Calculated properties

| Formula | System | Method | Remark | Ti-I distance in the transition state (breaking bond) [Å] | Net Bader charge on the adsorbate in the transition state [e] | Zero-point correction to the forward barrier [eV] |
|---|---|---|---|---|---|---|
| TiI4* dissociation to TiI3* + I* over Al-precovered, Al-terminated Al3Ti(110) (17.1 adatoms/nm²) | cell cross-section 1.4 nm^2 | rev-vdW-DF2 | the saddle has no imaginary mode on a rigid slab | 3.32 | -1.46 | 0.00 |